First-principles data

crystal, symmetry, case, theory, remark, result
Al, Fm-3m, "Co-O pair (Co on Al's site and interstitial O), 108-site supercell, 4.41 Å apart, sharing 1 host neighbour, O beside 4 Al", r2SCAN meta-GGA, -, magnetic moment of Co 0.10 μB; magnetic moment of O 0.00 μB
gaseous VO(OiPr)2, -, name: diisopropoxooxovanadium, binary-encounter-Bethe (BEB) theory on Hartree-Fock orbitals with an ωB97M-V threshold, not checked against measurements; Hartree-Fock's electronic state may differ from DFT's, total electron-impact ionization cross section at 70 eV 22.0 Å²; total electron-impact ionization cross section at 100 eV 22.1 Å²; total electron-impact ionization cross section at 200 eV 18.4 Å²; total electron-impact ionization cross section at 500 eV 11.2 Å²; total electron-impact ionization cross section at 1000 eV 6.88 Å²
gaseous Co(NO), -, name: nitrosylcobalt, ωB97X-D3(BJ), a ground state's spin is unsure; lacks the spin-orbit correction, zero-point energy 0.148 eV
gas-phase reaction Zr(MeCp)2Me(OMe) + H2O → Zr(MeCp)2(OH)(OMe) + CH4, -, -, transition-state theory on ωB97M(2)//PBE0-D3(BJ), not checked against measurements; the barrier from the reactants' complex may be much higher, log10 of the rate per molecule in s⁻¹ under 100 Pa of the co-reactant (200 °C) -3.7; log10 of the rate per molecule in s⁻¹ under 100 Pa of the co-reactant (300 °C) -2.7; log10 of the rate per molecule in s⁻¹ under 100 Pa of the co-reactant (400 °C) -2.0
bare Ru(0001) surface, -, "ordered monolayer of the phosphonic acid C6H7O3P (R-PO(OH)2 → RPO3* + H2, R = phenyl), 4.54 × 10¹⁴ molecules/cm², 2 per cell", rev-vdW-DF2, this kind of calculation missed its lab check, "monolayer thickness (from the uncoated surface's top atom to the molecules', not counting H) 7.1 Å"
"clean Si(001)-2×1, strained by +1.5% in its plane", -, "reaction P (adatom) + Si (top layer) → P (top layer) + Si (adatom) (incorporation of an adatom), 2.44 nm² cell", HSE06-D3(BJ)//r2SCAN+rVV10, not checked against measurements, incorporation energy (negative if favourable) -0.32 eV
conversion of [VO(OH)₃] to [VO(C₆H₅O₂)(OH)₂] in water with uptake of C₆H₆O₂ and release of H₂O, -, "ligand, in any protonation state: catecholate", ωB97M-V/SMD//B3LYP-D4 with 12 explicit outer waters plus a DLPNO-CCSD(T) correction found without them, "not checked against measurements, and ωB97M-V/SMD's mean absolute error on binding constants is 1.8 log units; a large T1 diagnostic", log10 of the equilibrium constant at 25 °C 1.8
gas-phase dissociative electron attachment e⁻ + Rh(Me-amd)2 → Rh(Me-amd)⁻ + Me-amd, -, "Me-amd: N,N'-dimethylacetamidinato", B2GP-PLYP-D3(BJ)//ωB97X-D3(BJ), not checked against measurements; a ground state's spin is unsure, thermochemical threshold energy at 0 K 3.84 eV
I adlayer on the Si-terminated t-MoSi₂(112) surface, -, surface cell area 1.24 nm², rev-vdW-DF2, -, work function (4.8 per nm²) 5.38 eV; mean Bader charge per adsorbate (4.8 per nm²) -0.41 e
2H-tungsten disulphide, P6₃/mmc, Cr(W), DD-RSH-CAM, less sure for a partly filled d or f shell; this method missed its lab check, transition level above valence band (0/-1) 0.82 eV; transition level below conduction band (0/-1) 0.80 eV
"clean (010) face of orthorhombic NiSi (Pnma, shortest axis b)", -, "N atom (in N2; bonded to N) of reacted N2O (split into N2 (on Ni) and O (on Si)), areal coverage of 0.89 per square nanometer", r2SCAN+rVV10, "the thin slab distorts; the surface is metastable, as it has a lower form; other products may be lower", bond length N-N 1.10 Å; height above the adsorbate-free surface's top heavy atom 3.3 Å
monoclinic P21/c Hf₀.₅Zr₀.₅O₂ with 6.25% cation-site Al doping and 1.56% of O sites vacant for charge compensation, -, "in-plane lattice fixed to the polar phase's (111) plane at -2% biaxial strain, most stable orientation of this phase, one Hf₁₅Zr₁₅Al₂O₆₃ special quasirandom structure", r2SCAN+rVV10, not checked against measurements; the monoclinic phase is strongly distorted, "mean static permittivity (at fixed strain) 21.7; static permittivity normal to the film (at fixed strain, with its long axis at about 55° to the film's normal, its twofold axis at about 55° to the film's normal and the normal within its acute angle) 19.5; mean optical permittivity 4.63; lowest principal static permittivity (at fixed strain) 15.7; middle principal static permittivity (at fixed strain) 20.8; highest principal static permittivity (at fixed strain) 28.6"
a shorted capacitor of tetragonal (P4mm) PbTiO3 (001) between SrO-ended SrRuO3(001) electrodes, -, "17 cation planes thick, ending in TiO2, cubic perovskite SrRuO3 strained to fit the film, abrupt single-domain model, with Sn in place of all the outermost cations at its top interface, polarized toward the top interface", RPBE on r2SCAN+rVV10 geometries, "not checked against measurements; sensitive to spin; a band edge is near the Fermi level in r2SCAN+rVV10, so carriers may spill into the film; sensitive to spin in the reference capacitor; carriers spilled into the film in r2SCAN+rVV10, so barriers and fields reflect a pinned band edge, not the interface in the reference capacitor", shift of the top interface's electron barrier from the stoichiometric interface's -0.03 eV
amorphous Si₃N₄ with 4.3×10¹⁴ cm⁻² NH₂ and 4.3×10¹⁴ cm⁻² NH, -, "tetrakis(dimethylamido)hafnium adsorbed on a full inhibitor layer of HCOOH (bound by HCOOH + NH2* → CHO2* + NH3; 4.3 per nm²), less one molecule per cell,, 1.16 nm² supercell", transition-state theory on HSE06-D3(BJ)//r2SCAN+rVV10, not checked against measurements; one patch of a glass that a learned potential made; the slab has a lower form; with estimated vibrations, Arrhenius activation energy of molecular desorption (250 °C) 1.08 eV; log10 of the rate constant of molecular desorption in s⁻¹ (150 °C) 9.9; log10 of the rate constant of molecular desorption in s⁻¹ (250 °C) 12.4
amorphous In-Ga-Zn oxide (In:Ga:Zn = 1:2:1), -, "O atom (bonded to 1 In and 3 Ga; 3.61 Å from the defect) at interstitial H (charge +1; as a hydroxyl; nearest metals Ga at 2.5 Å, In at 2.7 Å, Zn at 2.7 Å, In at 2.9 Å and Ga at 2.9 Å)", LAK on r2SCAN geometries, such values missed their lab check; a learned potential made the glass, quadrupole coupling C_Q of ¹⁷O -2.86 MHz
C interstitial at the asymmetric Σ75 (3 4̄ 0)/(2 1̄1 10) grain boundary in bcc Mo (52.2°), -, "site ranked 57 of 140 by stability with a machine-learned interatomic potential (1 = most stable), 0.67 solute atoms/nm²", r2SCAN + Landauer transport, this method missed its lab check on pure metals' clean boundaries, specific resistance added to the clean boundary's 0.028 fΩ m²; specific resistance 0.972 fΩ m²; mean electron reflection probability (incident from the (3 -4 0) grain) 53.7 %; mean electron reflection probability (incident from the (2 -11 10) grain) 53.0 %; Landauer conductance per area 0.5491 ×10¹⁵ S/m²
OH-terminated α-cristobalite SiO₂(101) bearing 4.9 single Si–OH groups per square nanometer, -, "surface O atom (bonded to H, and to C of the adsorbate; accepting an H bond from O, donating an H bond to O; 1.0 Å above the adsorbate-free surface's top heavy atom) beside reacted C2H2 (turned into C2H3O (with OH from the slab, on Si)), areal coverage of 0.61 per square nanometer", PBEsol ΔSCF on r2SCAN+rVV10 geometries, "its lab check passed, but had no case like this; other products may be lower", "core-level O 1s binding energy (from the vacuum level of the adsorbate-free surface, calibrated to one measured line) 538.98 eV; core-level O 1s binding-energy shift (relative to the substrate's own line) 1.04 eV"
dipalladium silicide (Pd₂Si), P6̄2m, "free-standing (0001) nanofilm (thickness 0.19 nm), 1 atomic layer, both faces Pd/Si-terminated and cut 1.75 Å above the next Pd/Si layer, 300 K, current along [1-100]", PBEsol on rescaled r2SCAN geometries, not checked against measurements, ballistic conductance per width 2.90 G₀/nm; ballistic conductance per cross-sectional area 1.16 ×10¹⁵ S/m²; ratio to the bulk's ballistic conductance per area 3.36; ratio to the bulk's conductivity (at the same constant relaxation time) 3.85
Mo(CO)₄(PF₃)⁻(g) → Mo(CO)₄(g) + PF₃⁻(g), -, -, ωB97M-V//ωB97X-D3(BJ), not checked against measurements, dissociation energy at 0 K 3.86 eV
diamond-structure Ge (Fd-3m) in which Te replaces 1.85% of the atoms (N_Te = 8.1×10²⁰ cm⁻³), -, "regularly spaced neutral dopants, constrained to the pristine r2SCAN cell", r2SCAN meta-GGA, "rough, as the carriers share unlike valleys", mean linear lattice strain if the cell were freed 0.589 %; linear lattice strain per dopant density 7.27 Å³
B-tantalum(V) oxide, C2/c, Mo(Ta), HSE06 hybrid DFT, -, "distance from the Mo atom to its nearest neighbour, O (charge -2) 1.99 Å; displacement of the Mo atom from the lattice site (charge -2) 0.12 Å; distance from the Mo atom to its nearest neighbour, O (charge -3) 2.01 Å; displacement of the Mo atom from the lattice site (charge -3) 0.28 Å"
amorphous ternary oxide containing indium and gallium in a mole ratio of 3 to 1, -, "O atom (bonded to 2 In and 1 Ga at 1.88 to 2.28 Å), quenched structure 3, no defects", r2SCAN meta-GGA, such values missed their lab check; a learned potential made the glass, quadrupole coupling C_Q of ¹⁷O 3.86 MHz; field-gradient asymmetry η 0.59
decomposition of chemisorbed or physisorbed CH₃C to surface-bound CH₂C and H on N/Ti-terminated TiN(100), -, -, optB88-vdW//rev-vdW-DF2, the same calculation in rev-vdW-DF2 missed its lab check; the saddle has no imaginary mode on a rigid slab, activation barrier from the adsorbed reactant 0.94 eV
"isolated W atom on substrate-free 1H-MoTe₂ single layer with a through-thickness Te divacancy, one Te atom missing from each face at the same lateral site", -, -, RPBE on r2SCAN+rVV10 geometries, the same calculation in r2SCAN+rVV10 missed its lab check, "binding energy (at its deepest site, against the free atom, positive if bound) 5.46 eV; energy relative to an adatom on the pristine sheet (at its deepest site) -4.39 eV"
O vacancy in amorphous In–Ga–Zn–O with a cation ratio In:Ga:Zn of 1:4:1, -, realization no. 6 of the 174-atom cell, HSE06 + transition-state theory with r2SCAN prefactors, a learned potential made the glass; not checked against measurements; the highest saddle's energy is only estimated, "activation energy of the defect's diffusivity (charge +2, 100 to 400 °C) 1.64 eV; log10 of the diffusivity's Arrhenius prefactor in cm²/s (charge +2, 100 to 400 °C) -1.5"
the gas-phase dissociative electron attachment e⁻ + MgCpBr → MgBr⁻ + Cp, -, -, PBE0-D3(BJ)//ωB97X-D3(BJ), not checked against measurements, thermochemical threshold energy at 0 K 1.88 eV
gas-phase dissociation ZrF4(SMe2) → ZrF4 + Me2S, -, -, r2SCAN-D4//ωB97X-D3(BJ), not checked against measurements, bond dissociation energy at 0 K 0.73 eV
"calcium- and zirconium-codoped wurtzite AlN, with 16.7% and 16.7% of cation sites occupied, respectively", -, "(0001) film, +1% epitaxial strain, one Al₃₂Ca₈Zr₈N₄₈ SQS supercell", r2SCAN+rVV10, not checked against measurements, lattice constant a 3.339 Å; lattice constant c 5.092 Å
"bare, unpassivated amorphous InGaZnO₄", -, "C atom (in C6H18N3Ti; bonded to 3 H and N; one of 6 alike) of reacted Ti(NMe2)4 (split into C6H18N3Ti (on O and Zn) and C2H6N (on Ga)), areal coverage of 0.86 per square nanometer", HSE06 ΔSCF on r2SCAN+rVV10 geometries, "not checked against measurements; one small patch, and a learned potential made the glass; other products may be lower", core-level C 1s binding-energy shift (relative to C bonded to 3 H and N in gaseous Ti(NMe2)4) 1.02 eV
"polar orthorhombic (Pca2_1) HfO₂, Al on 6.25% of cation sites, Ce on 3.12% of cation sites, compensating O vacancies on 1.56% of O sites", -, "unstressed, disorder represented by a single Hf₂₉Al₂CeO₆₃ quasirandom cell", GGA-PBEsol, not checked against measurements, lattice constant a 5.226 Å; lattice constant b 5.014 Å; lattice constant c 5.032 Å
(001)-oriented polar orthorhombic Hf₀.₅Zr₀.₅O₂ (space group Pca2_1) between short-circuited (110)-oriented tungsten electrodes, -, "8 cation planes thick, ordered alloy, bcc W strained to fit the film, single domain, polarization counted from cubic fluorite, with Si in place of all the outermost cations at its top interface, polarized toward the top interface, planes counted from the interface that the polarization points away from", r2SCAN+rVV10, not checked against measurements, density of states at the Fermi level in cation plane 1 0.12 per eV per cation; density of states at the Fermi level in cation plane 2 0.0077 per eV per cation; density of states at the Fermi level in cation plane 3 0.00043 per eV per cation; density of states at the Fermi level in cation plane 4 4e-05 per eV per cation; density of states at the Fermi level in cation plane 5 7.7e-05 per eV per cation; density of states at the Fermi level in cation plane 6 0.00075 per eV per cation
lithium–indium neutral-atom pair in isolation, -, "ΔE = E_pair − ΣE_atom, lowest electronic state identified", scalar-relativistic LDA, not checked against measurements, interaction energy (2.4 Å apart) -0.834 eV